r²SCAN+rVV10 gives the (010) surface of wurtzite-stannite copper cadmium germanium selenide (13.7 Å thick layer) an E_surf of 0.65 J m-2.
DFT-PBEsol predicts that In₅AlRh₂Y₆Ge₄ (No. 38) has a density of electronic states g(E) within roughly 0.4 eV on either side of the Fermi level of 0.336 states/eV per atom and an E_mix (ref. Y₃RhAl₃Ge₂ and Y₃RhIn₃Ge₂, both P-62m) of 0.733 meV per atom.
mBEEF gives the (101) surface of HfZr2Zn3 (P4/mmm) (12.4 Å film) a vacuum work function of 3.91 eV.
HSE12s gives the (100) surface of LaTiGe (P4/nmm) (10.3 Å film) a density of electronic states g(E) within roughly 0.2 eV on either side of the Fermi level of 0.523 states/eV per atom, a near-E_F spin polarization of -41.13 % and a largest on-site spin moment of 1.121 μB.
DFT-PBEsol predicts that a neutral Mg vacancy in MgCd2HgTe4 (Amm2) (32-atom cell, from the pure elements) has a defect formation energy of 3.36 eV.
DFT-r2SCAN predicts that the (001) surface of B19 RhMo (No. 51) (14.3 Å thick layer) has a vacuum work function of 4.76 eV.
HISS+SOC predicts that the (110) surface of intermetallic Ta₅Pd (No. 123) (9.3 Å thick layer) has a vacuum work function of 4.73 eV.
r²SCAN+rVV10+SOC predicts that RhLaAsO (No. 129) has a density of electronic states g(E) within roughly 0.4 eV on either side of the Fermi level of 0.460 states/eV per atom.
GAM predicts that HgInAuAg₅Mg₄ (No. 10) has a density of electronic states g(E) within roughly 0.4 eV on either side of the Fermi level of 0.263 states/eV per atom and an E_mix (ref. Mg₄Ag₆InHg and Mg₄Au₆InHg, both P2/m) of -0.657 meV per atom.
BEEF-vdW predicts that ZnCd₃STeSe₂ (No. 38) has an E_form of -0.55 eV per atom.
r²SCAN+D3(BJ) gives NbPt3S8 (P-3m1) (remark: doubtful: the cell and its end members may not have kept one structure) an E_mix (ref. PtS₂ and NbS₂, both P-3m1) of 107.4 meV per atom.
DFT-PBEsol gives the (110) surface of TaMo3 (Fm-3m) (13.4 Å film) (remark: doubtful) a density of electronic states g(E) within roughly 0.2 eV on either side of the Fermi level of 0.679 states/eV per atom.
DFT-r2SCAN predicts that the (100) surface of intermetallic Cr₈Co (No. 139) (8.4 Å thick layer) (remark: doubtful) has an average nearest-neighbour interatomic distance of 2.468 angstrom, a film thickness measured between the outermost atomic centers of 7.369 angstrom and a minimum distance between any two atoms of 2.430 angstrom.
BEEF-vdW predicts that neutral v_In (next to 4 Sb and 2 Te) in In₂SbTe (No. 123) (32 atoms/cell) has a density of electronic states g(E) within roughly 0.4 eV on either side of the Fermi level of 0.401 states/eV per atom.
DFT-PBEsol gives the (11-20) surface of Sc4Ir2Si (R-3m) (11.3 Å film) an E_surf of 1.48 J m-2.
DFT-HSE06 gives intermetallic La₄AlSn₃ (No. 25) a density of electronic states g(E) within roughly 0.4 eV on either side of the Fermi level of 0.668 states/eV per atom.